First-principles data

At the DFT-r2SCAN level, tetragonal LaIrPN in P4/nmm, no. 129 shows an imaginary dielectric function ε2 (interband only) at 3 eV of 6.5 and an imaginary dielectric function ε2 (interband only) at 5 eV of 9.3.
According to r²SCAN+rVV10, C30H32N2 in P-1 has a volume of 8.9 Å^3/atom.
According to DFT-r2SCAN, tetragonal TaCo₂Au in P4/mmm, no. 123 has a heat of formation of 0.00 eV per atom.
According to r²SCAN+U, trigonal InVMo₂O₈ in P3̄m1, no. 164 has an energy above the hull (EAH) of 193 meV per atom and a crystallographic density Dx of 3.96 g/cm^3.
At the r²SCAN+rVV10 level, In3IBr2 in I4/mmm shows an energy offset between the first and second valence bands of 0.77 eV.
According to DFT-r2SCAN, Ba2YPt4Sn3 in P-4m2 has a bare intraband plasma frequency ħω_p of 3.35 eV, a minimum unscreened plasma energy over polarizations of 2.27 eV, a ħω of the lowest plasmon of 12.05 eV, a plasmonic figure of merit −ε′/ε″ at 633 nm of 0.52, a solar absorptance αs (opaque) of 46 % and a fraction of daylight transmitted by a 10-nm-thick film of 43 %.
According to r²SCAN+U, orthorhombic MgFe₂O₄ in Cmcm, no. 63 has a maximum integrated spin magnetization within an atomic sphere of 3.91 μB and an energy change from the most favourable altermagnetic order to the most favourable competing order of -69 meV per magnetic atom. When MgFe2O4 (spinel, Fd-3m) is measured, the ordered moment is 3.89 μB (for Fe, Fe3+ on tetrahedral A site, 14 mol% Mg on A sites, neutron diffraction).
At the DFT-r2SCAN level, cubic TiVPtZn in F4̄3m, no. 216 shows a fractional change in magnetic moment per fractional change in volume of 0.21 and a bulk modulus B of 173 GPa.
According to DFT-r2SCAN, tetragonal MgZrPd₂Cu₂Al₂ in P4̄m2, no. 115 has a nearest-neighbour Cu–Al distance of 2.67 angstrom, a nearest-neighbour Mg–Cu distance of 2.67 angstrom, a nearest-neighbour Pd–Al distance of 2.70 angstrom and a nearest-neighbour Zr–Pd distance of 2.70 angstrom.
According to DFT-r2SCAN, rhombohedral La₄Zn₃In in R3̄m, no. 166 has a G-modulus of 21.9 GPa, a Young's modulus of 57.0 GPa, a Poisson's ratio (μ) of 0.30, a crystallographic density Dx of 6.50 g/cm^3, a bulk modulus B of 47.6 GPa and a universal anisotropy factor AU of 1.2.
At the DFT-r2SCAN level, monoclinic BaHf₂O₅ in C2/m, no. 12 shows an average Bader charge of Ba of 1.62 e, an average Bader charge of Hf of 2.65 e and an average Bader charge of O of -1.39 e.
At the r²SCAN+rVV10 level, rhombohedral La₈P₃Te₄S in R3̄m, no. 166 shows an electron occupation of the 5d subshell per lanthanum atom of 2.1, an electron occupation of the 4f subshell per lanthanum atom of 0.2, a normalized first moment of the occupied La 4f projected density of states about EF of -2.30 eV, an electron occupation of the 3p subshell per phosphorus atom of 3.7, a normalized first moment of the occupied P 3p projected density of states about EF of -2.69 eV and an electron occupation of the 5s subshell per tellurium atom of 1.6.